## hcp Ni (space group P63/mmc)
DFT-PBEsol results
length of lattice vector a: 2.446 angstrom
unit-cell edge length c: 4.014 angstrom
density: 9.370 g/cm^3
mean nearest-neighbour distance: 2.446 angstrom
minimum first-shell distance around Ni: 2.446 angstrom
distance from Ni to its farthest first-shell neighbor: 2.454 angstrom
experiment: a = 2.5, c = 4.09 Å (hexagonal, condensed from nickel vapour); Ni (fcc, Fm-3m): density = 8.91 g/cm³ (298 K)

## monoclinic MoS6TaW (space group Cm, no. 8), +1% biaxial strain in the (001) plane
r2SCAN+D3(BJ) results
length of lattice vector a: 12.36 angstrom
lattice parameter b: 3.263 angstrom
unit-cell edge length c: 9.609 angstrom
density: 6.495 g/cm^3
mean nearest-neighbour distance: 2.413 angstrom
minimum first-shell distance around Ta: 2.443 angstrom